Simulation summary

Formula; Symmetry; System; Method; Remark; Result; experiment
C₃Lu₂Mo₂; C2/m; (001)-plane biaxial strain: +1.5%; DFT (r2SCAN); -; "lattice constant a 11.39 Å; lattice constant b 3.385 Å; lattice constant c 5.536 Å; density 9.527 g/cm³; mean distance to the nearest neighbour 2.146 Å; shortest distance from Lu to its first shell of neighbours 2.344 Å"; -
GdOSi; C2/m; -; SevenNet-0 (machine-learned potential); -; "shear modulus (Hill average) 28.93 GPa; Young's modulus (Hill average) 76.92 GPa; Poisson's ratio (Hill average) 0.330; longitudinal speed of sound in a polycrystal 4.244 km/s; transverse speed of sound in a polycrystal 2.140 km/s; elastic Debye temperature 274.4 K"; -
Hg₂Sb₂Zn; P3m1; (0001)-plane biaxial strain: -1%; DFT (r2SCAN); -; "density of states within about 0.2 eV of the Fermi level 0.410 states/eV per atom; energy relative to the unstrained cell 1.501 meV/atom; mean in-plane stress, positive in tension -0.837 GPa"; -
rock-salt InP; Fm-3m; -; DFT (LDA); -; "density of states within about 0.2 eV of the Fermi level 0.554 states/eV per atom; mean Fermi velocity 7.558 10⁵ m/s; shear modulus (Hill average) 43.32 GPa; Young's modulus (Hill average) 112.0 GPa; elastic constant C11 184.4 GPa; elastic constant C12 42.37 GPa"; InP (zincblende, F-43m): shear modulus = 36.5 GPa (isotropic polycrystal average), Young's modulus = 93.8 GPa (isotropic polycrystal average)
AgGe₂Zr; P4/nmm; -; DFT (PBEsol); -; formation energy -0.47 eV/atom; -
HfNO₂Sc; I2₁2₁2₁; +2% biaxial strain in (001), no Poisson relaxation; DFT (r2SCAN); -; mean electron effective mass 0.71 m_e; -
AuCo₃N; P-4m2; -; PBEsol+SOC; not the ground state; "largest spin moment on one atom 1.226 μB; largest orbital moment on one atom, in size 0.081 μB"; -
H₈N₂S₂Si₄; C2/c; (100)-plane biaxial strain: -3%; rVV10; -; "hole mass (harmonic mean over directions) 4.164 m_e; energy relative to the unstrained cell 1.740 meV/atom; mean in-plane stress, positive in tension -0.707 GPa"; -
Nb₆NiV₅; Immm; -; DFT (r2SCAN); -; bulk modulus 183 GPa; -
CS₂Sc₄Se; Imma; Imma-type order, 62% pairs of dissimilar atoms; DFT (PBEsol); -; volume 16.7 Å³/atom; -
Ga₃SSe₂; P3m1; -; PET-OMat-S+D3(BJ) (machine-learned potential); -; lowest optical phonon at the zone centre (negative if imaginary) 16.33 cm⁻¹; -
Ca₂CuO₃; Immm; under 20 GPa; DFT (r2SCAN); -; density of states within about 0.2 eV of the Fermi level 0.107 states/eV per atom; -
MgCdBe2Se4; P3m1; -; DFT (PBEsol); -; "lowest optical phonon at the zone centre (negative if imaginary) 27.27 cm⁻¹; mean electronic relative permittivity 6.170; long-wavelength refractive index (mean over directions) 2.484"; -
NiSe₂; P-3m1; -; DFT (LDA); doubtful: it includes the strain energy of another functional's geometry; energy relative to the pyrite structure -11.71 meV/atom; -
C₄H₆O₂; Fdd2; under 8 GPa; HSEsol; -; theoretical smallest direct gap 6.047 eV; -
Ba₂BiBr; R-3m; -; PET-OMAD-S (machine-learned potential); -; volume 41.7 Å³/atom; -
Ag₈Pb; I4/mmm; -; DFT (r2SCAN); doubtful: the k-mesh, or the interpolation on it, may be too coarse; density of states within about 0.2 eV of the Fermi level 0.217 states/eV per atom; -
RuCuZn2; Fm-3m; -; RPA@r2SCAN; -; energy relative to the P4/mmm structure 111.7 meV/atom; -
ZrTi4Ir; C2/m; -; PBEsol+DMFT; -; "largest lasting moment of a d shell in the paramagnet 0.204 μB; largest instantaneous moment of a d shell 1.663 μB; mass enhancement of the quasiparticles 1.185"; -
FeNbF6; Fm-3m; spins alternating (311) planes; MS0; -; net magnetic moment 0.00 μB/atom; -
AsMgPb₂Sb; Cmc2₁; -; hybrid DFT (HSE06); -; volume 29.4 Å³/atom; -
CaMnO2; P4/mmm; -; DFT (r2SCAN); not the ground state; "density 4.342 g/cm³; mean distance to the nearest neighbour 2.086 Å; lattice constant a 3.880 Å; lattice constant c 3.227 Å; mean distance from the Mn site to its 4 nearest neighbours 1.940 Å"; -
Na3PS4; Pmn21; -; DFT (PBEsol); -; mean electron effective mass 0.47 m_e; -
ReSTe; Cm; -; r2SCAN+rVV10; -; density of states within about 0.4 eV of the Fermi level 0.287 states/eV per atom; -
CrB3; R-3m; on the lattice of MoB3; HSEsol; doubtful: the average over energy may be far from the value at the Fermi level itself, and can even change the other way; density of states within about 0.2 eV of the Fermi level 0.177 states/eV per atom; -
MgZn7O8; Cm; -; DFT (r2SCAN); -; "lattice constant a 10.42 Å; lattice constant b 6.489 Å; lattice constant c 7.661 Å; density 5.331 g/cm³; mean distance to the nearest neighbour 1.970 Å; β of the conventional cell 132.8 °"; -
BiCd₂Rb₂Sb; P4mm; constrained to the Rb₂Cd₂AsBi lattice; PET-MAD-S 1.6 (machine-learned potential); -; "elastic constant C44 8.71 GPa; Poisson's ratio (Hill average) 0.301; longitudinal speed of sound in a polycrystal 2.750 km/s; transverse speed of sound in a polycrystal 1.466 km/s; elastic Debye temperature 152.4 K"; -
ordered Mg₀.₂₅Cd₀.₂₅Hg₀.₅Se; Amm2; -; PBEsol+D3; doubtful: it includes the strain energy of another functional's geometry; energy relative to the I-42m order -0.223 meV/atom; -
MgPbSe₂; Pmc2₁; -; PET-OMAD-S (machine-learned potential); -; formation energy -0.77 eV/atom; -
NSiTi₂; R-3m; -; r2SCAN+SOC; -; "density of states within about 0.2 eV of the Fermi level 0.645 states/eV per atom; mean Fermi velocity 4.247 10⁵ m/s"; -
CoIrScSi; F-43m; -; v2-sregTM; -; "density of states within about 0.2 eV of the Fermi level 0.283 states/eV per atom; mean Fermi velocity 4.847 10⁵ m/s; spin polarisation near the Fermi level 96.07 %; largest spin moment on one atom 1.111 μB"; -
Cr₄Mo; R-3m; -; PET-OMat-S (machine-learned potential); -; volume 12.5 Å³/atom; -